First-principles data

[LAK on r2SCAN geometries] a-InGaO (In:Ga = 2:1), O atom (bonded to 3 In and 1 Ga; 3.86 Å from the defect) at an O vacancy (charge 0; the missing O was bonded to 2 In and 1 Ga; nearest metals In at 1.7 Å, Ga at 1.9 Å, In at 2.4 Å, In at 3.4 Å and In at 3.4 Å) (remark: such values missed their lab check; a learned potential made the glass; it may ionize in a larger cell): C_Q (e²qQ/h) of ¹⁷O = -1.90 MHz
[LAK on r2SCAN geometries] a-InZnO (In:Zn = 1:2), O atom (bonded to 2 In and 2 Zn; 2.58 Å from the defect) at interstitial H (charge -1; as H on metal; nearest metals Zn at 1.7 Å, Zn at 2.0 Å, In at 2.0 Å, In at 2.8 Å and Zn at 3.3 Å) (remark: such values missed their lab check; a learned potential made the glass; it may ionize in a larger cell; usually not the lowest form at this charge): C_Q (e²qQ/h) of ¹⁷O = -1.65 MHz
[LAK on r2SCAN geometries] a-GaZnO (Ga:Zn = 1:1), O atom (bonded to 1 Ga and 2 Zn at 1.81 to 1.95 Å), defect-free, melt-quenched sample 4 (remark: such values missed their lab check; a learned potential made the glass): C_Q (e²qQ/h) of ¹⁷O = 4.54 MHz
[r2SCAN meta-GGA] a-InZnO (In:Zn = 2:1), O atom (bonded to 4 In; 2.90 Å from the defect) at an O vacancy holding two H (charge 0; as two H on metals; the missing O was bonded to 4 In; nearest metals In at 1.9 Å, In at 2.1 Å, In at 2.4 Å, In at 2.6 Å and In at 3.4 Å) (remark: such values missed their lab check; a learned potential made the glass): C_Q (e²qQ/h) of ¹⁷O = -2.78 MHz, EFG tensor asymmetry = 0.79
[r2SCAN with semicore states] Ga2O3 (amorphous), O atom (bonded to 3 Ga at 1.85 to 1.97 Å), defect-free, melt-quenched sample 5 (remark: such values missed their lab check; a learned potential made the glass): C_Q (e²qQ/h) of ¹⁷O = 5.08 MHz
[LAK on r2SCAN geometries] a-InGaO (In:Ga = 1:5), O atom (bonded to 1 In and 2 Ga; 2.89 Å from the defect) at an O vacancy holding one H (charge -1; as H on metal; the missing O was bonded to 3 Ga; nearest metals Ga at 1.6 Å, Ga at 1.8 Å, Ga at 2.5 Å, Ga at 3.4 Å and Ga at 3.6 Å) (remark: such values missed their lab check; a learned potential made the glass; metals trap two of the electrons, and in HSE06 such forms are almost never as stable as charge +1): C_Q (e²qQ/h) of ¹⁷O = 5.00 MHz
[LAK on r2SCAN geometries] amorphous mixed oxide of indium, gallium and zinc in the atomic proportions 1:3:6, O atom (bonded to 2 In, 1 Ga and 1 Zn; 2.70 Å from the defect) at an O vacancy holding one H (charge -1; as H on metal; the missing O was bonded to 3 In and 1 Zn; nearest metals In at 2.1 Å, Zn at 2.3 Å, In at 2.4 Å, In at 2.4 Å and In at 3.1 Å) (remark: such values missed their lab check; a learned potential made the glass; it may ionize in a larger cell; metals trap two of the electrons, and in HSE06 such forms are almost never as stable as charge +1): C_Q (e²qQ/h) of ¹⁷O = 2.46 MHz
[HSE06 on r2SCAN geometries] amorphous In-Ga oxide (In:Ga = 1:2), O atom (bonded to 3 In and 1 Ga; 2.80 Å from the defect) at an O vacancy (charge 0; the missing O was bonded to 2 Ga; nearest metals Ga at 1.6 Å, Ga at 1.7 Å, Ga at 2.6 Å, In at 3.3 Å and In at 3.5 Å) (remark: such values missed their lab check; a learned potential made the glass): C_Q (e²qQ/h) of ¹⁷O = 3.39 MHz